F-43m 3C-SiC with In impurities filling 3.7% of the Si sites (N_In = 1.8×10²¹ cm⁻³) (periodic neutral impurities, r2SCAN lattice of the undoped host, spin-orbit coupling neglected) was studied in TASK on r2SCAN geometries (remark: not checked against measurements; its carriers are neither clearly free nor bound; the valence band edge is ill-defined), where its calculated centre of gravity of the majority-spin impurity band in the band gap above the top of the valence band equals 0.08 eV, its calculated bottom of the majority-spin impurity band in the band gap, measured from the valence band maximum equals -0.11 eV, its calculated upper edge of the majority-spin impurity band in the gap, measured from the valence band maximum equals 0.26 eV, its occupied fraction of the impurity-derived majority-spin gap states equals 96 %, its In character of the majority-spin in-gap impurity band equals 12 % and its contribution of the atoms neighboring In to the majority-spin in-gap impurity band equals 32 %.
GaAs (F-43m) with 6.25% of the Ga atoms replaced by C (1.4×10²¹ cm⁻³) (periodic neutral impurities, r2SCAN lattice of the undoped host, spin-orbit coupling neglected) was studied in TASK on r2SCAN geometries (remark: not checked against measurements; its carriers are neither clearly free nor bound), where its calculated centre of gravity of the majority-spin impurity band in the band gap above the top of the valence band equals 1.28 eV, its calculated bottom of the majority-spin impurity band in the band gap, measured from the valence band maximum equals 0.56 eV, its calculated upper edge of the majority-spin impurity band in the gap, measured from the valence band maximum equals 1.46 eV, its occupied fraction of the impurity-derived majority-spin gap states equals 64 %, its C character of the majority-spin in-gap impurity band equals 19 % and its contribution of the atoms neighboring C to the majority-spin in-gap impurity band equals 35 %.
N-substituted Si (Fd-3m, dopant site fraction 3.12%, dopant density 1.5×10²¹ cm⁻³) (without spin-orbit coupling, r2SCAN cell size and shape kept as before doping, periodically spaced neutral dopants, local point group 3m) was studied in r²SCAN (remark: not checked against measurements; another form is close in energy, and other methods may prefer it), where its calculated centre of gravity of the majority-spin impurity band in the band gap above the top of the valence band equals 0.10 eV, its calculated bottom of the majority-spin impurity band in the band gap, measured from the valence band maximum equals -0.09 eV, its calculated upper edge of the majority-spin impurity band in the gap, measured from the valence band maximum equals 0.23 eV, its occupied fraction of the impurity-derived majority-spin gap states equals 100 %, its N character of the majority-spin in-gap impurity band equals 13 % and its contribution of the atoms neighboring N to the majority-spin in-gap impurity band equals 37 %.
Within LAK on r2SCAN geometries, 1.0×10²¹ cm⁻³ N-doped SiC (polytype 4H, P63mc, Si-site dopant fraction 2.08%) (periodically repeated neutral dopants, h site coordinated by 4 C, r2SCAN lattice constants of the pristine host, site symmetry 3m, no SOC) (remark: not checked against measurements; another form is close in energy, and other methods may prefer it) is found to have a calculated centre of gravity of the majority-spin impurity band in the band gap above the top of the valence band of 1.12 eV, a calculated bottom of the majority-spin impurity band in the band gap, measured from the valence band maximum of 1.11 eV, a calculated upper edge of the majority-spin impurity band in the gap, measured from the valence band maximum of 1.13 eV, an occupied fraction of the impurity-derived majority-spin gap states of 100 %, a N character of the majority-spin in-gap impurity band of 35 % and a contribution of the atoms neighboring N to the majority-spin in-gap impurity band of 33 %.
Within LAK on r2SCAN geometries, C2/m β-Ga2O3 with 8.33% Nb-for-Ga substitution (3.2×10²¹ dopants per cm³) (periodic neutral impurity centers of C1h symmetry, 6 O in the first coordination shell, pristine r2SCAN lattice vectors, non-SOC calculation) (remark: not checked against measurements; dopant states pin the Fermi level, so the carrier count is an estimate) is found to have a calculated centre of gravity of the majority-spin impurity band in the band gap above the top of the valence band of 3.46 eV, a calculated bottom of the majority-spin impurity band in the band gap, measured from the valence band maximum of 3.29 eV, a calculated upper edge of the majority-spin impurity band in the gap, measured from the valence band maximum of 3.56 eV, an occupied fraction of the impurity-derived majority-spin gap states of 100 %, a Nb character of the majority-spin in-gap impurity band of 82 % and a contribution of the atoms neighboring Nb to the majority-spin in-gap impurity band of 9 %.
Within HSE06 on r2SCAN geometries, Si (Fd-3m) with N on 1.56% of the Si sites (7.7×10²⁰ cm⁻³) (periodic array of neutral dopants, at the undoped r2SCAN lattice, site symmetry 3m, no spin-orbit coupling) (remark: not checked against measurements; another form is close in energy, and other methods may prefer it) is found to have a calculated centre of gravity of the majority-spin impurity band in the band gap above the top of the valence band of 0.07 eV, a calculated bottom of the majority-spin impurity band in the band gap, measured from the valence band maximum of 0.04 eV, a calculated upper edge of the majority-spin impurity band in the gap, measured from the valence band maximum of 0.14 eV, an occupied fraction of the impurity-derived majority-spin gap states of 100 %, a N character of the majority-spin in-gap impurity band of 9 % and a contribution of the atoms neighboring N to the majority-spin in-gap impurity band of 35 %.
Within TASK on r2SCAN geometries, 3C-SiC (F-43m) with B on 1.56% of the C sites (7.6×10²⁰ cm⁻³) (periodic array of neutral dopants, at the undoped r2SCAN lattice, no spin-orbit coupling) (remark: not checked against measurements; its carriers are neither clearly free nor bound; the valence band edge is ill-defined) is found to have a calculated centre of gravity of the majority-spin impurity band in the band gap above the top of the valence band of 0.10 eV, a calculated bottom of the majority-spin impurity band in the band gap, measured from the valence band maximum of 0.03 eV, a calculated upper edge of the majority-spin impurity band in the gap, measured from the valence band maximum of 0.19 eV, an occupied fraction of the impurity-derived majority-spin gap states of 98 %, a B character of the majority-spin in-gap impurity band of 13 % and a contribution of the atoms neighboring B to the majority-spin in-gap impurity band of 12 %.
Within LAK on r2SCAN geometries, InP (F-43m) with 6.25% of the In atoms replaced by C (1.2×10²¹ cm⁻³) (periodic array of neutral dopants, at the undoped r2SCAN+rVV10 lattice, site symmetry 3m, no spin-orbit coupling) (remark: not checked against measurements; another form is close in energy, and other methods may prefer it; the valence band edge is ill-defined) is found to have a calculated centre of gravity of the majority-spin impurity band in the band gap above the top of the valence band of 0.47 eV, a calculated bottom of the majority-spin impurity band in the band gap, measured from the valence band maximum of 0.31 eV, a calculated upper edge of the majority-spin impurity band in the gap, measured from the valence band maximum of 0.55 eV, an occupied fraction of the impurity-derived majority-spin gap states of 100 %, a C character of the majority-spin in-gap impurity band of 27 % and a contribution of the atoms neighboring C to the majority-spin in-gap impurity band of 25 %.
Within TASK on r2SCAN geometries, 3.0×10²¹ cm⁻³ N-doped SiC (polytype 4H, P63mc, Si-site dopant fraction 6.25%) (periodically repeated neutral dopants, k site coordinated by 4 C, r2SCAN lattice constants of the pristine host, site symmetry m, no SOC) (remark: not checked against measurements; another form is close in energy, and other methods may prefer it; the valence band edge is ill-defined) is found to have a calculated centre of gravity of the majority-spin impurity band in the band gap above the top of the valence band of 0.84 eV, a calculated bottom of the majority-spin impurity band in the band gap, measured from the valence band maximum of 0.53 eV, a calculated upper edge of the majority-spin impurity band in the gap, measured from the valence band maximum of 1.13 eV, an occupied fraction of the impurity-derived majority-spin gap states of 100 %, a N character of the majority-spin in-gap impurity band of 32 % and a contribution of the atoms neighboring N to the majority-spin in-gap impurity band of 36 %.
Within r²SCAN, SiGe (F-43m) at a substitutional N doping level of 2.2×10²⁰ cm⁻³ (Si-site dopant fraction x = 0.926%) (chemically ordered alloy, periodic neutral impurities, r2SCAN lattice of the undoped host, spin-orbit coupling neglected) (remark: not checked against measurements) is found to have a calculated centre of gravity of the majority-spin impurity band in the band gap above the top of the valence band of 0.39 eV, a calculated bottom of the majority-spin impurity band in the band gap, measured from the valence band maximum of 0.21 eV, a calculated upper edge of the majority-spin impurity band in the gap, measured from the valence band maximum of 0.44 eV, an occupied fraction of the impurity-derived majority-spin gap states of 76 %, a N character of the majority-spin in-gap impurity band of 12 % and a contribution of the atoms neighboring N to the majority-spin in-gap impurity band of 34 %.
Within HSE06 on r2SCAN geometries, InGaZnO4 (R3m) containing 3.1×10²¹ cm⁻³ of Ce_Ga defects (25% of Ga sites) (gallium and zinc occupying different crystal layers, neutral dopant superlattice, r2SCAN cell parameters of the undoped host, SOC excluded) (remark: not checked against measurements) is found to have a calculated centre of gravity of the majority-spin impurity band in the band gap above the top of the valence band of 2.90 eV, a calculated bottom of the majority-spin impurity band in the band gap, measured from the valence band maximum of 2.42 eV, a calculated upper edge of the majority-spin impurity band in the gap, measured from the valence band maximum of 3.03 eV, an occupied fraction of the impurity-derived majority-spin gap states of 99 %, a Ce character of the majority-spin in-gap impurity band of 88 % and a contribution of the atoms neighboring Ce to the majority-spin in-gap impurity band of 1 %.
Within LAK on r2SCAN+rVV10 geometries, Cl-doped 2H-MoSe2 (P63/mmc, 6.25% of Se sites substituted, 2.0×10²¹ cm⁻³) (layered crystal in bulk form, neutral dopant superlattice, r2SCAN+rVV10 cell parameters of the undoped host, SOC excluded) (remark: not checked against measurements; its carriers are neither clearly free nor bound) is found to have a calculated centre of gravity of the majority-spin impurity band in the band gap above the top of the valence band of 0.84 eV, a calculated bottom of the majority-spin impurity band in the band gap, measured from the valence band maximum of 0.49 eV, a calculated upper edge of the majority-spin impurity band in the gap, measured from the valence band maximum of 1.26 eV, an occupied fraction of the impurity-derived majority-spin gap states of 84 %, a Cl character of the majority-spin in-gap impurity band of 6 % and a contribution of the atoms neighboring Cl to the majority-spin in-gap impurity band of 81 %.